| Formula | Space group | Case | Theory | Work function [eV] |
|---|---|---|---|---|
| Li2HgTl | P4/mmm | (110) surface | r²SCAN+rVV10 | 3.63 |
| rubidium hafnium selenide RbHf2Se6 | Immm | (013) surface plane | r²SCAN+rVV10 | 4.46 |